First-principles data

The (100) surface of BeGeN2 (Pna21) (10.3 Å film) was studied in HSE06, where its electron affinity equals 3.52 eV.

Within r2SCAN+rVV10, tetragonal thallium monosulfide (100) (I4/mcm, #140) (11.5 Å thick) (remark: doubtful: it includes the strain energy of another functional's geometry) is found to have a surface energy of 0.34 J/m².

Ti4CO (110) (I41md, #109) (9.9 Å thick) was studied in HSE06, where its calculated band gap equals 0.00 eV.

Experimentally, UBi2 (P4/nmm) has a formation enthalpy of -102 kJ/mol (298 K). Within r²SCAN, uranium dibismuthide (P4/nmm, #129) (remark: not the ground state; doubtful: it includes the strain energy of another functional's geometry) is found to have an energy of formation of -0.21 eV per atom.

Within mTASK, Mo2SSe2Te (Cm) is found to have a calculated band gap of 1.15 eV.

GeSeTe (C2/m) was studied in r2SCAN+D3(BJ), where its volume equals 29.2 Å³ per atom.

Within PET-OMat-S (machine-learned potential), the (110) surface of Mg3AuZn2 (P4/mmm) (4.7 Å film) is found to have a surface energy of 0.68 J/m².

Within HSEsol, a neutral Sb-on-Ge antisite defect (Sb(Ge)) in Sr5Ge2Sb (Fmmm, #69) (32 atoms/cell) is found to have a density of states within about 0.4 eV of the Fermi level of 0.281 states/eV per atom.

Within HISS, Hg3Zn2Te5 (Cm) is found to have a calculated widest gap near the Fermi level of 1.039 eV and a calculated gap between filled and empty levels of 1.039 eV.

Ag2HgGeS3Se (010) (Cm, #8) (7.9 Å thick) was studied in PBEsol, where its ionization potential equals 6.10 eV.

Within r²SCAN, the (100) surface of Rb2AgBiCl6 (I4/m) (7.3 Å film) is found to have an electron affinity of 3.46 eV.

intermetallic FePdNi (I4mm, #107) was studied in PBEsol, where its lattice constant a equals 2.619 Å, its lattice constant c equals 10.69 Å, its density equals 10.02 g/cm³, its mean distance to the nearest neighbour equals 2.506 Å and its shortest distance between two atoms equals 2.449 Å.

Within HSE06, intermetallic Au8AgZn6 (0001) (R-3, #148) (10.6 Å thick) is found to have a work function of 4.59 eV.

HfPTe (100) (Immm, #71) (10.8 Å thick) was studied in HSE06, where its calculated smallest direct gap equals 0.431 eV.

barium thorium silver selenide (Ba2ThAg2Se5) (C2/m, #12) was studied in PBE0, where its calculated widest gap near the Fermi level equals 2.480 eV and its calculated gap between filled and empty levels equals 2.480 eV.

Within HSE06, Br at the Cl position (Br(Cl)) (next to 1 Mn) in francium manganese chloride (Fr2MnCl4) (I4/mmm, #139) (substitution level 1/16) is found to have a calculated widest gap near the Fermi level of 4.946 eV, a calculated gap between filled and empty levels of 4.946 eV, a net spin moment of the cell of 0.000 μB and a largest spin moment on one atom of 4.605 μB.